{"formula": "amorphous InGaZnO4 (cooled at 3 K/ps)", "case": "O atom (neighbours Ga at 1.88 Å (which has 4 O), Ga at 1.94 Å (4 O), Zn at 2.18 Å (4 O), In at 2.31 Å (5 O); 2.68 Å from the defect) at an O vacancy (charge +2; the missing O was bonded to 1 In, 2 Ga and 1 Zn; nearest metals In at 2.2 Å, Zn at 2.4 Å, Ga at 2.5 Å, Ga at 2.8 Å and In at 3.1 Å), 1 eV broadening, energy scale calibrated to ZnO's measured peak", "xc": "r²SCAN with half a core hole", "remark": "not checked against measurements; a learned potential made the glass", "O K-edge absorption cross section at the 1st of 3 peaks [Mb]": 1.20, "σ_peak (O K-edge, 2nd of 3 peaks) [Mb]": 0.97, "O K-edge XAS peak height (absolute cross section, 3rd of 3 peaks) [Mb]": 0.52}
{"formula": "amorphous 1:3:6 indium-gallium-zinc oxide", "case": "O atom (neighbours Ga at 1.82 Å (which has 4 O), Zn at 1.95 Å (4 O), Zn at 1.99 Å (4 O); 2.77 Å from the defect) at an O vacancy (charge +2; the missing O was bonded to 1 In, 2 Ga and 1 Zn; nearest metals Zn at 2.3 Å, In at 2.6 Å, Ga at 2.8 Å, Ga at 2.9 Å and Ga at 3.1 Å), 1 eV broadening, energy scale calibrated to ZnO's measured peak", "xc": "r²SCAN with half a core hole", "remark": "not checked against measurements; a learned potential made the glass", "O K-edge absorption cross section at the 1st of 3 peaks [Mb]": 1.19, "σ_peak (O K-edge, 2nd of 3 peaks) [Mb]": 1.18, "O K-edge XAS peak height (absolute cross section, 3rd of 3 peaks) [Mb]": 0.48}
{"formula": "amorphous 3:1:1 indium-gallium-zinc oxide", "case": "O atom (neighbours Ga at 1.90 Å (which has 5 O), Zn at 1.91 Å (4 O), Zn at 2.12 Å (5 O), In at 2.16 Å (6 O)), defect-free, quenched sample 1, 1 eV broadening, energy scale calibrated to ZnO's measured peak", "xc": "LAK with a full core hole on r²SCAN geometries", "remark": "not checked against measurements; a learned potential made the glass", "O K-edge absorption cross section at the 1st of 2 peaks [Mb]": 1.29, "σ_peak (O K-edge, 2nd of 2 peaks) [Mb]": 0.61}
{"formula": "amorphous Ga2O3", "case": "O atom (of a hydroxyl; neighbours Ga at 2.00 Å (which has 6 O), Ga at 2.00 Å (5 O), Ga at 2.32 Å (5 O); H at 1.006 Å; 1.01 Å from the defect) at interstitial H (charge +1; as a hydroxyl; nearest metals Ga at 2.4 Å, Ga at 2.5 Å, Ga at 2.6 Å, Ga at 2.6 Å and Ga at 2.7 Å), 1 eV broadening, energy scale calibrated to ZnO's measured peak", "xc": "LAK with a full core hole on r²SCAN geometries", "remark": "not checked against measurements; a learned potential made the glass", "O K-edge absorption cross section at the 1st of 2 peaks [Mb]": 0.82, "σ_peak (O K-edge, 2nd of 2 peaks) [Mb]": 1.27}
{"formula": "amorphous 2:1:1 indium-gallium-zinc oxide", "case": "mean spectrum of 8 random O atoms, defect-free, quenched sample 2, 1 eV broadening, energy scale calibrated to ZnO's measured peak", "xc": "r²SCAN with a full core hole", "remark": "not checked against measurements; a learned potential made the glass", "O K-edge absorption cross section at the 1st of 2 peaks [Mb]": 0.88, "σ_peak (O K-edge, 2nd of 2 peaks) [Mb]": 0.76}
{"formula": "amorphous indium zinc oxide with an atomic In:Zn ratio of 1:1", "case": "O atom (neighbours Zn at 1.94 Å (which has 4 O), Zn at 1.97 Å (4 O), In at 2.13 Å (6 O); 2.43 Å from the defect) at an O vacancy (charge +2; the missing O was bonded to 4 In; nearest metals In at 2.1 Å, In at 2.3 Å, In at 2.3 Å, In at 2.6 Å and Zn at 3.0 Å), 1 eV broadening, energy scale calibrated to ZnO's measured peak", "xc": "r²SCAN with a full core hole", "remark": "not checked against measurements; a learned potential made the glass", "O K-edge absorption cross section at the 1st of 3 peaks [Mb]": 0.73, "σ_peak (O K-edge, 2nd of 3 peaks) [Mb]": 0.70, "O K-edge XAS peak height (absolute cross section, 3rd of 3 peaks) [Mb]": 0.87}
{"formula": "amorphous In-Ga-Zn oxide (In:Ga:Zn = 4:1:1)", "case": "O atom (neighbours Ga at 1.82 Å (which has 4 O), In at 2.11 Å (6 O), In at 2.34 Å (6 O)), defect-free, quenched sample 3, 1 eV broadening, energy scale calibrated to ZnO's measured peak", "xc": "LAK with a full core hole on r²SCAN geometries", "remark": "not checked against measurements; a learned potential made the glass", "O K-edge absorption cross section at the 1st of 3 peaks [Mb]": 0.78, "σ_peak (O K-edge, 2nd of 3 peaks) [Mb]": 0.86, "O K-edge XAS peak height (absolute cross section, 3rd of 3 peaks) [Mb]": 0.36}